## alpha-Ga2O3 [R-3c], Al on Ga's site, neutral
HSE06 (partly with r²SCAN force constants) + T-matrix results
remark: not checked against measurements
frequency of the lowest phonon-scattering resonance, sharp or broad, determined from scattering phase shifts: 8.7 THz

## 4H-silicon carbide, Ti_Si, polytype 4H, cubic (k) Si lattice site, charge state 0
PBEsol (partly with r²SCAN force constants) + T-matrix results
remark: not checked against measurements; from a small supercell, whose images affect the defect strongly
frequency of the lowest phonon-scattering resonance, sharp or broad, determined from scattering phase shifts: 5.9 THz

## tetragonal rutile tin dioxide, Be_Sn, q = -2, Be displaced from the lattice site after relaxation
PBEsol (partly with r²SCAN force constants) + T-matrix results
remark: not checked against measurements; the defect's scattering is probably a little low; a charged defect's resonance can depend on the cell's size
frequency of the lowest phonon-scattering resonance, sharp or broad, determined from scattering phase shifts: 4.3 THz

## alpha-aluminum oxide [R-3c, No. 167], H_O, net charge +1 e
r²SCAN + T-matrix results
remark: not checked against measurements; the defect's scattering is probably a little low; a charged defect's resonance can depend on the cell's size
frequency of the lowest phonon-scattering resonance, sharp or broad, determined from scattering phase shifts: 11 THz

## wurtzite AlN [P63mc], Si on N's site, charge +1, 2 unpaired electrons
PBEsol (partly with r²SCAN force constants) + T-matrix results
remark: not checked against measurements; the defect's scattering is probably a little low; a charged defect's resonance can depend on the cell's size; leaves out scattering by the defect's spin or reorientation; from a small supercell, whose images affect the defect strongly; sensitive to a small gap between the defect's levels
frequency of the lowest phonon-scattering resonance, sharp or broad, determined from scattering phase shifts: 2.6 THz

## cubic diamond (carbon), Li_C, charge state +1, 2 unpaired electrons, off-center Li
r²SCAN + T-matrix results
remark: not checked against measurements; leaves out scattering by the defect's spin or reorientation; rough, as an atom is too loosely held to be harmonic
frequency of the lowest phonon-scattering resonance, sharp or broad, determined from scattering phase shifts: 5.1 THz

## zinc-blende GaSb [F-43m], Cl on Sb's site, charge +2
r²SCAN + T-matrix results
remark: not checked against measurements; the defect's scattering is probably a little low; a charged defect's resonance can depend on the cell's size; rough, as an atom is too loosely held to be harmonic
frequency of the lowest phonon-scattering resonance, sharp or broad, determined from scattering phase shifts: 0.97 THz

## m-zirconium dioxide, Sb_Zr, net charge +1 e
PBEsol (partly with r²SCAN force constants) + T-matrix results
remark: not checked against measurements; the defect's scattering is probably a little low; a charged defect's resonance can depend on the cell's size; the host's anharmonic force constants fit less well than usual
frequency of the lowest phonon-scattering resonance, sharp or broad, determined from scattering phase shifts: 2.3 THz

## rocksalt magnesium oxide, Pb_Mg, net charge +2 e
HSE06 (partly with r²SCAN force constants) + T-matrix results
remark: not checked against measurements; the defect's scattering is probably a little low; a charged defect's resonance can depend on the cell's size
frequency of the lowest phonon-scattering resonance, sharp or broad, determined from scattering phase shifts: 3.7 THz

## AlSb [F-43m], interstitial Cu, charge +1
PBEsol (partly with r²SCAN force constants) + T-matrix results
remark: not checked against measurements; the defect's scattering is probably a little low; a charged defect's resonance can depend on the cell's size; rough, as an atom is too loosely held to be harmonic
frequency of the lowest phonon-scattering resonance, sharp or broad, determined from scattering phase shifts: 1.3 THz

## zinc telluride [F-43m, No. 216], vacant Zn lattice site, net charge -2 e
HSE06 (partly with r²SCAN force constants) + T-matrix results
remark: not checked against measurements; the defect's scattering is probably a little low; a charged defect's resonance can depend on the cell's size; a lower structure may have been missed; this charge state may not be the stable one
frequency of the lowest phonon-scattering resonance, sharp or broad, determined from scattering phase shifts: 2.4 THz

## zincblende gallium phosphide, La_Ga, zero net charge
PBEsol (partly with r²SCAN force constants) + T-matrix results
remark: not checked against measurements; from a small supercell, whose images affect the defect strongly; rough, as an atom is too loosely held to be harmonic
frequency of the lowest phonon-scattering resonance, sharp or broad, determined from scattering phase shifts: 0.89 THz

## silicon-I, Er_Si, q = +1, Er displaced from the lattice site after relaxation
r²SCAN + T-matrix results
remark: not checked against measurements; rough, as its electronic state depends on the k-points; sensitive to a small gap between the defect's levels
frequency of the lowest phonon-scattering resonance, sharp or broad, determined from scattering phase shifts: 1.3 THz

## indium gallium zinc oxide [R3m, No. 160], Sn_In, ordered structure, +1 charge state
r²SCAN + T-matrix results
remark: not checked against measurements; the defect's scattering is probably a little low; a charged defect's resonance can depend on the cell's size; the real, disordered material conducts heat much less well
frequency of the lowest phonon-scattering resonance, sharp or broad, determined from scattering phase shifts: 3.1 THz

## bixbyite indium(III) oxide, As_In, +2 charge state, on the S6 indium site
PBEsol (partly with r²SCAN force constants) + T-matrix results
remark: not checked against measurements; the defect's scattering is probably a little low; a charged defect's resonance can depend on the cell's size
frequency of the lowest phonon-scattering resonance, sharp or broad, determined from scattering phase shifts: 3.8 THz

## cubic boron phosphide, Sn_P, net charge -1 e
r²SCAN + T-matrix results
remark: not checked against measurements
frequency of the lowest phonon-scattering resonance, sharp or broad, determined from scattering phase shifts: 4.5 THz